Relaxed structures from a DFT study of CH2 adsorbed on Mo(110) precovered with 2.3 (EtCp) per nm²

They can include metastable forms and reference structures, such as a clean host or a free molecule. Learned potentials proposed many of the starting structures, and made any amorphous part.

A slab (C29H38Mo100), relaxed in rev-vdW-DF2 with the first 50 atoms held:
167
Lattice="13.6343 0 0 -4.5448 12.8545 0 0 0 25" pbc="T T F"
Mo 0 0 6
Mo 2.727 0 6
Mo 5.454 0 6
Mo 8.181 0 6
Mo 10.907 0 6
Mo -0.909 2.571 6
Mo 1.818 2.571 6
Mo 4.545 2.571 6
Mo 7.272 2.571 6
Mo 9.998 2.571 6
Mo -1.818 5.142 6
Mo 0.909 5.142 6
Mo 3.636 5.142 6
Mo 6.363 5.142 6
Mo 9.089 5.142 6
Mo -2.727 7.713 6
Mo 0 7.713 6
Mo 2.727 7.713 6
Mo 5.454 7.713 6
Mo 8.181 7.713 6
Mo -3.636 10.284 6
Mo -0.909 10.284 6
Mo 1.818 10.284 6
Mo 4.545 10.284 6
Mo 7.272 10.284 6
Mo 0.909 1.286 8.226
Mo 3.636 1.286 8.226
Mo 6.363 1.286 8.226
Mo 9.089 1.286 8.226
Mo 11.816 1.286 8.226
Mo 0 3.856 8.226
Mo 2.727 3.856 8.226
Mo 5.454 3.856 8.226
Mo 8.181 3.856 8.226
Mo 10.907 3.856 8.226
Mo -0.909 6.427 8.226
Mo 1.818 6.427 8.226
Mo 4.545 6.427 8.226
Mo 7.272 6.427 8.226
Mo 9.999 6.427 8.226
Mo -1.818 8.998 8.226
Mo 0.909 8.998 8.226
Mo 3.636 8.998 8.226
Mo 6.363 8.998 8.226
Mo 9.089 8.998 8.226
Mo -2.727 11.569 8.226
Mo 0 11.569 8.226
Mo 2.727 11.569 8.226
Mo 5.454 11.569 8.226
Mo 8.181 11.569 8.226
Mo 1.847 2.576 10.448
Mo 10 2.575 10.417
Mo 11.788 5.147 10.447
Mo 6.361 5.151 10.41
Mo -2.717 7.723 10.446
Mo 0.004 7.688 10.441
Mo 1.828 10.272 10.414
Mo 9.992 10.298 10.438
Mo -4.537 12.852 10.419
Mo -1.836 12.85 10.411
Mo 4.564 2.547 10.453
Mo -0.889 2.568 10.462
Mo 7.287 2.56 10.48
Mo 0.885 5.127 10.454
Mo 3.625 5.154 10.482
Mo 9.07 5.155 10.472
Mo 2.719 7.722 10.472
Mo 5.473 7.696 10.476
Mo 8.196 7.736 10.451
Mo -0.91 10.278 10.478
Mo 4.559 10.256 10.472
Mo 7.26 10.293 10.478
Mo 0.903 12.837 10.452
Mo 3.633 12.83 10.459
Mo 6.361 12.851 10.481
Mo 11.798 1.343 12.54
Mo 8.192 3.847 12.536
Mo 10.934 3.879 12.548
Mo 3.636 1.249 12.604
Mo 2.692 3.835 12.605
Mo 5.447 3.812 12.574
Mo 0.021 3.858 12.566
Mo 4.542 6.365 12.588
Mo 3.653 8.911 12.587
Mo 9.092 8.947 12.597
Mo -1.804 8.98 12.575
Mo -2.695 11.591 12.648
Mo -0.005 11.602 12.564
Mo 2.748 11.593 12.604
Mo 0.928 1.31 12.695
Mo 9.128 1.328 12.73
Mo 7.235 6.381 12.704
Mo -0.888 6.482 12.656
Mo 9.988 6.453 12.705
Mo 6.404 8.999 12.712
Mo 0.928 9.051 12.675
Mo 5.401 11.541 12.712
Mo 8.229 11.629 12.691
Mo 6.39 1.253 12.774
Mo 1.818 6.371 12.768
C 4.86 2.259 14.087
H 4.88 3.385 14.409
C 12.904 0.569 14.51
C -0.335 7.963 14.537
C 9.251 7.758 14.625
C 2.03 8.095 14.575
C 8.052 8.672 14.636
C 3.834 11.837 14.636
C 1.517 0.034 14.743
C 8.704 6.372 14.703
C 0.248 6.553 14.654
C 6.865 7.798 14.734
C 2.622 12.739 14.659
C 5.018 12.735 14.73
C 0.595 1.187 14.811
H 12.017 1.158 14.816
C 7.692 1.266 14.774
C 0.801 8.918 14.78
C -3.818 11.637 14.757
C 8.393 11.976 14.812
C 7.26 6.416 14.938
C 1.709 6.675 14.867
C 9.133 1.256 14.95
H 2.991 8.498 14.953
H 4.72 1.81 15.09
H 9.283 5.556 15.15
H 4.538 5.71 15.11
H -1.256 8.196 15.096
H 5.912 8.162 15.138
H -0.307 11.532 15.09
H 2.502 0.085 15.209
H 2.254 3.532 15.196
H -0.279 5.772 15.216
H -3.441 10.722 15.221
H 5.955 12.384 15.168
H 7.121 2.065 15.252
H 10.094 8.031 15.27
H 8.1 9.564 15.264
H 3.815 10.933 15.254
H 1.774 12.448 15.286
H 6.716 4.427 15.534
H 7.707 11.494 15.514
H 10.826 2.474 15.569
H 2.244 6.098 15.623
H -0.143 2.991 15.662
H 9.25 3.218 15.76
C 0.644 2.246 15.893
C 9.789 2.259 15.871
C 6.565 5.464 15.883
C 0.793 9.862 15.959
H -1.326 10.395 15.993
H 1.763 10.386 15.983
C -0.338 10.879 15.988
C 1.971 2.963 16.103
C 5.078 5.733 16.08
H 2.787 2.26 16.325
H 4.897 6.713 16.548
H 4.618 4.963 16.718
H 0.342 1.771 16.851
H 1.898 3.677 16.939
H 7.07 5.535 16.868
H 0.755 9.255 16.888
H -0.272 11.526 16.877
C 9.752 1.805 17.336
H 10.324 0.875 17.474
H 8.718 1.615 17.663
H 10.187 2.571 17.997

A slab (C29H38Mo100), relaxed in rev-vdW-DF2 with the first 50 atoms held:
167
Lattice="13.6343 0 0 -4.5448 12.8545 0 0 0 25" pbc="T T F"
Mo 0 0 6
Mo 2.727 0 6
Mo 5.454 0 6
Mo 8.181 0 6
Mo 10.907 0 6
Mo -0.909 2.571 6
Mo 1.818 2.571 6
Mo 4.545 2.571 6
Mo 7.272 2.571 6
Mo 9.998 2.571 6
Mo -1.818 5.142 6
Mo 0.909 5.142 6
Mo 3.636 5.142 6
Mo 6.363 5.142 6
Mo 9.089 5.142 6
Mo -2.727 7.713 6
Mo 0 7.713 6
Mo 2.727 7.713 6
Mo 5.454 7.713 6
Mo 8.181 7.713 6
Mo -3.636 10.284 6
Mo -0.909 10.284 6
Mo 1.818 10.284 6
Mo 4.545 10.284 6
Mo 7.272 10.284 6
Mo 0.909 1.286 8.226
Mo 3.636 1.286 8.226
Mo 6.363 1.286 8.226
Mo 9.089 1.286 8.226
Mo 11.816 1.286 8.226
Mo 0 3.856 8.226
Mo 2.727 3.856 8.226
Mo 5.454 3.856 8.226
Mo 8.181 3.856 8.226
Mo 10.907 3.856 8.226
Mo -0.909 6.427 8.226
Mo 1.818 6.427 8.226
Mo 4.545 6.427 8.226
Mo 7.272 6.427 8.226
Mo 9.999 6.427 8.226
Mo -1.818 8.998 8.226
Mo 0.909 8.998 8.226
Mo 3.636 8.998 8.226
Mo 6.363 8.998 8.226
Mo 9.089 8.998 8.226
Mo -2.727 11.569 8.226
Mo 0 11.569 8.226
Mo 2.727 11.569 8.226
Mo 5.454 11.569 8.226
Mo 8.181 11.569 8.226
Mo 5.474 0.018 10.446
Mo 4.522 2.574 10.45
Mo 7.259 2.603 10.448
Mo 9.994 2.568 10.433
Mo 3.649 5.126 10.415
Mo 0.019 7.712 10.434
Mo 5.462 7.709 10.41
Mo -0.912 10.273 10.443
Mo 7.257 10.264 10.447
Mo -4.539 12.852 10.408
Mo 1.816 2.569 10.469
Mo 12.715 2.574 10.478
Mo 0.931 5.134 10.482
Mo 9.105 5.137 10.465
Mo -1.806 5.167 10.451
Mo 6.358 5.164 10.456
Mo -2.729 7.735 10.464
Mo 2.74 7.692 10.462
Mo 8.197 7.698 10.465
Mo 1.803 10.289 10.455
Mo 4.522 10.282 10.46
Mo 9.975 10.298 10.477
Mo -1.811 12.833 10.476
Mo 6.386 12.838 10.471
Mo 3.66 12.852 10.453
Mo 9.109 1.263 12.543
Mo 11.813 1.283 12.528
Mo 0.915 8.944 12.54
Mo -1.826 9.012 12.541
Mo -2.729 11.585 12.546
Mo 6.365 1.234 12.612
Mo 0.959 1.335 12.583
Mo 8.175 3.807 12.552
Mo -0.911 6.387 12.641
Mo 1.816 6.39 12.599
Mo 7.277 6.378 12.584
Mo 4.549 6.495 12.641
Mo 3.601 9.013 12.57
Mo 6.375 9.043 12.589
Mo 3.736 1.215 12.695
Mo 5.476 3.843 12.717
Mo 10.854 3.834 12.706
Mo 2.816 3.881 12.727
Mo 10.032 6.453 12.71
Mo 9.039 8.979 12.712
Mo -0.006 11.499 12.71
Mo 5.467 11.532 12.716
Mo 2.735 11.588 12.711
Mo 8.225 11.617 12.704
Mo -0.069 3.872 12.782
C 1.361 2.939 14.115
H 1.423 1.81 14.424
C 5.73 5.714 14.528
C 6.488 0.091 14.635
C 3.388 5.395 14.592
C 7.468 9.29 14.627
C 6.251 10.187 14.622
C 5.239 0.934 14.651
C 4.071 4.044 14.7
C -0.859 5.188 14.688
C 10.387 5.326 14.725
C -2.02 6.158 14.655
C 8.641 10.194 14.728
C 1.476 11.534 14.717
C 6.765 11.578 14.718
C -0.446 12.847 14.742
C 12.17 3.829 14.782
C 5.531 4.271 14.809
C 4.45 6.438 14.772
C 10.728 3.928 14.927
H 6.673 6.184 14.886
C 0.035 11.486 14.924
C 8.207 11.569 14.926
H 3.223 9.006 15.039
H 1.402 3.372 15.136
H 9.441 5.713 15.128
H 3.138 0.285 15.181
H 2.462 5.561 15.165
H 5.399 9.902 15.245
H 9.591 9.864 15.165
H 2.097 10.746 15.153
H 6.167 12.382 15.163
H 7.327 0.413 15.262
H 5.241 1.825 15.283
H -0.94 2.997 15.256
H 3.639 3.257 15.32
H -0.016 5.438 15.342
H -1.952 7.064 15.267
H 7.442 8.392 15.253
H 10.164 1.945 15.518
H 8.838 3.106 15.522
H 6.146 3.737 15.54
H -1.723 10.419 15.53
H 13.128 0.709 15.614
H -0.243 9.461 15.563
H -3.639 12.511 15.636
C 9.908 2.989 15.778
C -0.65 10.463 15.795
C 8.91 12.534 15.845
C 4.374 7.395 15.938
H 2.223 7.818 15.893
C 3.188 8.348 15.934
H 5.313 7.971 15.979
H 3.189 8.997 16.825
H 4.35 6.794 16.872
C 10.12 3.225 17.28
C -0.489 10.767 17.291
C 8.655 12.217 17.325
H -0.923 11.746 17.543
H 11.174 3.07 17.556
H 9.848 4.255 17.558
H 0.574 10.787 17.575
H 9.005 11.204 17.577
H 7.58 12.269 17.559
H 9.505 2.536 17.879
H -0.991 10.003 17.905
H 0.09 0.077 17.977

A slab (C29H38Mo100), relaxed in rev-vdW-DF2 with the first 50 atoms held:
167
Lattice="13.6343 0 0 -4.5448 12.8545 0 0 0 25" pbc="T T F"
Mo 0 0 6
Mo 2.727 0 6
Mo 5.454 0 6
Mo 8.181 0 6
Mo 10.907 0 6
Mo -0.909 2.571 6
Mo 1.818 2.571 6
Mo 4.545 2.571 6
Mo 7.272 2.571 6
Mo 9.998 2.571 6
Mo -1.818 5.142 6
Mo 0.909 5.142 6
Mo 3.636 5.142 6
Mo 6.363 5.142 6
Mo 9.089 5.142 6
Mo -2.727 7.713 6
Mo 0 7.713 6
Mo 2.727 7.713 6
Mo 5.454 7.713 6
Mo 8.181 7.713 6
Mo -3.636 10.284 6
Mo -0.909 10.284 6
Mo 1.818 10.284 6
Mo 4.545 10.284 6
Mo 7.272 10.284 6
Mo 0.909 1.286 8.226
Mo 3.636 1.286 8.226
Mo 6.363 1.286 8.226
Mo 9.089 1.286 8.226
Mo 11.816 1.286 8.226
Mo 0 3.856 8.226
Mo 2.727 3.856 8.226
Mo 5.454 3.856 8.226
Mo 8.181 3.856 8.226
Mo 10.907 3.856 8.226
Mo -0.909 6.427 8.226
Mo 1.818 6.427 8.226
Mo 4.545 6.427 8.226
Mo 7.272 6.427 8.226
Mo 9.999 6.427 8.226
Mo -1.818 8.998 8.226
Mo 0.909 8.998 8.226
Mo 3.636 8.998 8.226
Mo 6.363 8.998 8.226
Mo 9.089 8.998 8.226
Mo -2.727 11.569 8.226
Mo 0 11.569 8.226
Mo 2.727 11.569 8.226
Mo 5.454 11.569 8.226
Mo 8.181 11.569 8.226
Mo 5.473 0.019 10.446
Mo 4.522 2.574 10.45
Mo 9.994 2.568 10.437
Mo 3.65 5.127 10.412
Mo -1.806 5.167 10.449
Mo 0.02 7.714 10.431
Mo 5.462 7.708 10.409
Mo -0.914 10.274 10.442
Mo 7.257 10.263 10.447
Mo -4.541 12.852 10.407
Mo 1.814 2.569 10.466
Mo 7.257 2.603 10.451
Mo 12.711 2.575 10.48
Mo 0.932 5.135 10.476
Mo 9.108 5.133 10.474
Mo 6.362 5.162 10.46
Mo -2.732 7.735 10.463
Mo 2.74 7.694 10.461
Mo 8.197 7.696 10.466
Mo 1.803 10.29 10.455
Mo 4.522 10.283 10.46
Mo 9.975 10.297 10.476
Mo -1.811 12.833 10.475
Mo 6.386 12.838 10.471
Mo 3.659 12.851 10.452
Mo 9.113 1.259 12.54
Mo 11.811 1.282 12.532
Mo 0.917 8.947 12.537
Mo -1.828 9.013 12.541
Mo -2.73 11.585 12.546
Mo 6.361 1.233 12.608
Mo 0.956 1.333 12.578
Mo 8.176 3.803 12.57
Mo -0.908 6.396 12.625
Mo 1.818 6.391 12.595
Mo 7.28 6.377 12.586
Mo 4.549 6.495 12.636
Mo 3.602 9.015 12.569
Mo 6.375 9.043 12.588
Mo 3.734 1.217 12.695
Mo 5.472 3.848 12.723
Mo 10.859 3.833 12.734
Mo 2.812 3.879 12.718
Mo 10.037 6.448 12.717
Mo 9.04 8.977 12.712
Mo -0.008 11.5 12.709
Mo 5.467 11.531 12.718
Mo 2.736 11.59 12.711
Mo 8.224 11.615 12.704
Mo -0.07 3.871 12.781
C 1.365 2.932 14.105
H 1.421 1.801 14.417
C 5.712 5.704 14.53
C 6.487 0.089 14.633
C 3.364 5.407 14.577
C 7.468 9.284 14.627
C 6.253 10.183 14.624
C 4.097 -0.001 14.743
C 5.24 0.937 14.651
C 4.037 4.051 14.695
C -0.814 5.237 14.676
C 10.429 5.344 14.738
C -1.987 6.189 14.65
C 8.642 10.187 14.726
C 1.471 11.534 14.715
C 6.768 11.572 14.721
C 12.234 3.87 14.766
C 5.494 4.266 14.813
C 4.436 6.442 14.764
H 6.657 6.167 14.891
C 0.029 11.49 14.923
C 8.211 11.562 14.926
H 8.135 2.927 14.985
C 10.79 3.949 14.953
H 3.235 9.022 15.038
H 1.409 3.363 15.127
H 2.438 5.582 15.148
H 9.487 5.733 15.145
H 3.138 0.293 15.183
H 5.402 9.898 15.247
H 9.593 9.854 15.162
H 2.09 10.745 15.151
H 6.172 12.378 15.165
H 7.327 0.407 15.259
H 5.244 1.827 15.283
H -0.873 3.055 15.267
H 3.6 3.27 15.32
H 0.032 5.497 15.321
H -1.924 7.102 15.252
H 7.442 8.385 15.251
H -1.73 10.429 15.533
H 13.131 0.699 15.624
H 6.091 3.727 15.551
H -0.254 9.466 15.562
H -3.632 12.506 15.624
H 10.37 1.978 15.669
C -0.657 10.469 15.795
C 8.92 12.524 15.844
C 10.097 3.019 15.921
C 4.364 7.394 15.935
H 2.218 7.84 15.881
C 3.188 8.36 15.93
C 8.585 3.159 15.977
H 5.309 7.96 15.981
H 8.279 4.176 16.265
H 8.144 2.458 16.703
H 3.192 9.004 16.824
H 10.51 3.214 16.933
H 4.331 6.789 16.866
C -0.492 10.771 17.292
C 8.68 12.196 17.324
H -0.923 11.752 17.544
H 0.572 10.789 17.573
H 9.04 11.184 17.566
H 7.608 12.238 17.568
H -0.994 10.009 17.906
H 0.117 0.055 17.976

A slab (C29H38Mo100), relaxed in rev-vdW-DF2 with the first 50 atoms held:
167
Lattice="13.6343 0 0 -4.5448 12.8545 0 0 0 25" pbc="T T F"
Mo 0 0 6
Mo 2.727 0 6
Mo 5.454 0 6
Mo 8.181 0 6
Mo 10.907 0 6
Mo -0.909 2.571 6
Mo 1.818 2.571 6
Mo 4.545 2.571 6
Mo 7.272 2.571 6
Mo 9.998 2.571 6
Mo -1.818 5.142 6
Mo 0.909 5.142 6
Mo 3.636 5.142 6
Mo 6.363 5.142 6
Mo 9.089 5.142 6
Mo -2.727 7.713 6
Mo 0 7.713 6
Mo 2.727 7.713 6
Mo 5.454 7.713 6
Mo 8.181 7.713 6
Mo -3.636 10.284 6
Mo -0.909 10.284 6
Mo 1.818 10.284 6
Mo 4.545 10.284 6
Mo 7.272 10.284 6
Mo 0.909 1.286 8.226
Mo 3.636 1.286 8.226
Mo 6.363 1.286 8.226
Mo 9.089 1.286 8.226
Mo 11.816 1.286 8.226
Mo 0 3.856 8.226
Mo 2.727 3.856 8.226
Mo 5.454 3.856 8.226
Mo 8.181 3.856 8.226
Mo 10.907 3.856 8.226
Mo -0.909 6.427 8.226
Mo 1.818 6.427 8.226
Mo 4.545 6.427 8.226
Mo 7.272 6.427 8.226
Mo 9.999 6.427 8.226
Mo -1.818 8.998 8.226
Mo 0.909 8.998 8.226
Mo 3.636 8.998 8.226
Mo 6.363 8.998 8.226
Mo 9.089 8.998 8.226
Mo -2.727 11.569 8.226
Mo 0 11.569 8.226
Mo 2.727 11.569 8.226
Mo 5.454 11.569 8.226
Mo 8.181 11.569 8.226
Mo 1.846 2.575 10.449
Mo 10.001 2.575 10.417
Mo 11.79 5.147 10.446
Mo 6.362 5.15 10.407
Mo -2.717 7.724 10.448
Mo 0.004 7.688 10.442
Mo 1.828 10.272 10.414
Mo 9.991 10.297 10.439
Mo -4.537 12.851 10.419
Mo -1.836 12.851 10.411
Mo 4.564 2.548 10.455
Mo -0.888 2.568 10.463
Mo 7.285 2.561 10.481
Mo 0.886 5.127 10.454
Mo 3.625 5.155 10.48
Mo 9.073 5.154 10.471
Mo 2.717 7.723 10.47
Mo 5.472 7.697 10.473
Mo 8.195 7.736 10.452
Mo -0.911 10.278 10.478
Mo 4.559 10.256 10.474
Mo 7.259 10.293 10.478
Mo 0.903 12.837 10.452
Mo 3.632 12.83 10.459
Mo 6.361 12.851 10.482
Mo 11.798 1.343 12.541
Mo 8.192 3.847 12.534
Mo 10.935 3.881 12.547
Mo 3.633 1.247 12.604
Mo 2.693 3.834 12.609
Mo 5.44 3.824 12.58
Mo 0.022 3.857 12.566
Mo 4.54 6.366 12.576
Mo 3.651 8.908 12.59
Mo 9.084 8.947 12.601
Mo -1.802 8.982 12.576
Mo -2.697 11.59 12.649
Mo -0.006 11.603 12.564
Mo 2.747 11.595 12.604
Mo 0.925 1.308 12.698
Mo 9.128 1.329 12.73
Mo 7.243 6.372 12.694
Mo -0.881 6.483 12.659
Mo 9.998 6.456 12.698
Mo 6.405 8.992 12.717
Mo 0.926 9.053 12.675
Mo 5.4 11.54 12.714
Mo 8.227 11.624 12.691
Mo 6.387 1.259 12.774
Mo 1.822 6.371 12.764
C 4.851 2.271 14.082
H 4.856 3.398 14.41
C 12.901 0.564 14.51
C -0.324 7.958 14.543
C 9.235 7.784 14.626
C 2.038 8.105 14.571
C 8.001 8.656 14.636
C 3.833 11.841 14.636
C 1.513 0.027 14.745
C 8.736 6.383 14.704
C 0.266 6.551 14.657
C 6.844 7.738 14.736
C 2.619 12.74 14.657
C 5.014 12.742 14.732
C 0.592 1.18 14.814
H 12.014 1.155 14.815
C 7.685 1.269 14.77
C 0.806 8.92 14.781
C -3.823 11.63 14.758
C 8.388 11.971 14.812
C 9.127 1.262 14.95
C 7.295 6.37 14.923
C 1.728 6.682 14.864
H 2.999 8.513 14.945
H 4.705 1.818 15.082
H 9.347 5.577 15.129
H -1.246 8.184 15.102
H -0.303 11.536 15.088
H 2.498 0.076 15.211
H 7.112 2.066 15.248
H 2.259 3.518 15.208
H -0.255 5.767 15.22
H 5.885 8.053 15.165
H -3.448 10.715 15.223
H 5.953 12.392 15.171
H 10.065 8.086 15.276
H 8.019 9.547 15.266
H 3.814 10.938 15.257
H 1.772 12.449 15.284
H 7.702 11.489 15.515
H 10.823 2.462 15.594
H 6.9 4.358 15.552
H 2.274 6.107 15.614
H -0.144 2.986 15.664
H 9.255 3.237 15.726
H 5.516 5.439 15.668
C 6.607 5.385 15.832
C 0.64 2.238 15.897
C 9.773 2.271 15.87
C 0.793 9.865 15.96
H -1.328 10.393 15.977
H 1.762 10.392 15.986
C -0.34 10.879 15.983
C 1.969 2.95 16.113
H 2.781 2.244 16.34
H 0.333 1.762 16.854
H 1.896 3.663 16.95
H 0.753 9.26 16.889
H -0.285 11.523 16.876
C 9.687 1.846 17.342
C 6.935 5.636 17.312
H 10.236 0.907 17.514
H 8.016 5.541 17.498
H 8.641 1.683 17.642
H 6.629 6.649 17.616
H 10.119 2.615 18.001
H 6.414 4.912 17.957

A slab (C28H36Mo100), relaxed in rev-vdW-DF2 with the first 50 atoms held:
164
Lattice="13.6343 0 0 -4.5448 12.8545 0 0 0 25" pbc="T T F"
Mo 0 0 6
Mo 2.727 0 6
Mo 5.454 0 6
Mo 8.181 0 6
Mo 10.907 0 6
Mo -0.909 2.571 6
Mo 1.818 2.571 6
Mo 4.545 2.571 6
Mo 7.272 2.571 6
Mo 9.998 2.571 6
Mo -1.818 5.142 6
Mo 0.909 5.142 6
Mo 3.636 5.142 6
Mo 6.363 5.142 6
Mo 9.089 5.142 6
Mo -2.727 7.713 6
Mo 0 7.713 6
Mo 2.727 7.713 6
Mo 5.454 7.713 6
Mo 8.181 7.713 6
Mo -3.636 10.284 6
Mo -0.909 10.284 6
Mo 1.818 10.284 6
Mo 4.545 10.284 6
Mo 7.272 10.284 6
Mo 0.909 1.286 8.226
Mo 3.636 1.286 8.226
Mo 6.363 1.286 8.226
Mo 9.089 1.286 8.226
Mo 11.816 1.286 8.226
Mo 0 3.856 8.226
Mo 2.727 3.856 8.226
Mo 5.454 3.856 8.226
Mo 8.181 3.856 8.226
Mo 10.907 3.856 8.226
Mo -0.909 6.427 8.226
Mo 1.818 6.427 8.226
Mo 4.545 6.427 8.226
Mo 7.272 6.427 8.226
Mo 9.999 6.427 8.226
Mo -1.818 8.998 8.226
Mo 0.909 8.998 8.226
Mo 3.636 8.998 8.226
Mo 6.363 8.998 8.226
Mo 9.089 8.998 8.226
Mo -2.727 11.569 8.226
Mo 0 11.569 8.226
Mo 2.727 11.569 8.226
Mo 5.454 11.569 8.226
Mo 8.181 11.569 8.226
Mo 2.725 0.015 10.443
Mo 1.839 2.578 10.437
Mo 10.005 2.577 10.418
Mo 0.878 5.132 10.449
Mo 6.355 5.138 10.432
Mo 11.786 5.149 10.447
Mo -2.718 7.725 10.446
Mo 0.003 7.689 10.443
Mo -3.637 10.305 10.436
Mo 1.825 10.266 10.41
Mo 0.909 12.835 10.443
Mo 3.637 12.829 10.447
Mo -4.535 12.85 10.423
Mo -0.889 2.568 10.466
Mo 4.571 2.556 10.462
Mo 7.294 2.554 10.475
Mo 3.615 5.152 10.477
Mo 9.071 5.156 10.471
Mo 2.72 7.722 10.469
Mo 5.473 7.694 10.475
Mo 8.193 7.736 10.451
Mo -0.91 10.279 10.479
Mo 4.565 10.255 10.472
Mo 7.264 10.294 10.476
Mo 6.362 12.852 10.484
Mo 5.469 3.827 12.547
Mo 8.19 3.848 12.543
Mo 10.93 3.881 12.547
Mo 3.686 1.26 12.57
Mo 11.805 1.35 12.551
Mo 2.722 3.808 12.58
Mo 0.024 3.861 12.559
Mo 4.543 6.369 12.588
Mo 3.654 8.915 12.588
Mo -1.807 8.978 12.576
Mo 9.09 8.952 12.594
Mo -0.01 11.602 12.574
Mo 2.751 11.585 12.579
Mo 6.378 1.233 12.716
Mo 0.93 1.304 12.693
Mo 9.124 1.325 12.718
Mo 7.24 6.384 12.716
Mo -0.887 6.48 12.654
Mo 9.987 6.453 12.703
Mo 6.404 8.996 12.717
Mo 0.927 9.054 12.676
Mo 5.408 11.544 12.712
Mo -2.705 11.578 12.661
Mo 8.222 11.627 12.691
Mo 1.823 6.37 12.757
C 12.944 0.623 14.535
C -0.332 7.944 14.538
C 0.257 6.537 14.649
C 9.244 7.783 14.627
C 2.031 8.09 14.575
C 8.035 8.684 14.638
C 3.838 11.837 14.624
C 2.588 12.681 14.627
C 1.534 0.01 14.745
C 7.586 1.23 14.731
C 8.714 6.392 14.709
C 6.857 7.795 14.742
C 4.978 12.788 14.734
C 0.655 1.19 14.822
H 12.074 1.242 14.839
C 0.799 8.904 14.784
C -3.835 11.639 14.76
C 8.384 12.023 14.812
C 9.026 1.29 14.937
C 7.27 6.416 14.942
C 1.719 6.666 14.855
H 4.579 5.484 15.024
H 2.99 8.495 14.955
H 2.4 3.52 15.073
H -1.253 8.17 15.098
H -0.34 11.493 15.127
H 2.529 0.034 15.191
H 6.952 2.013 15.167
H 9.303 5.582 15.154
H -0.264 5.753 15.213
H 5.903 8.148 15.152
H -3.484 10.717 15.23
H 3.846 10.931 15.24
H 1.739 12.355 15.23
H 5.923 12.485 15.192
H 10.086 8.068 15.268
H 8.072 9.58 15.26
H 7.688 11.56 15.519
H 10.698 2.506 15.579
H 6.81 4.414 15.559
H 2.263 6.084 15.601
H 0.035 3.043 15.674
H 9.127 3.282 15.688
C 0.803 2.269 15.873
C 9.646 2.32 15.851
C 6.587 5.448 15.88
C 2.173 2.928 15.984
C 5.079 5.625 16.008
C 0.783 9.832 15.976
H -1.342 10.338 16.025
H 1.749 10.365 16.007
C -0.359 10.834 16.02
H 2.982 2.191 16.105
H 4.812 6.622 16.392
H 4.651 4.874 16.689
H 2.207 3.618 16.842
H 0.543 1.826 16.858
H 7.045 5.569 16.884
H 0.754 9.21 16.896
H -0.298 11.476 16.913
C 9.546 1.917 17.329
H 10.095 0.983 17.519
H 8.497 1.757 17.623
H 9.968 2.699 17.979
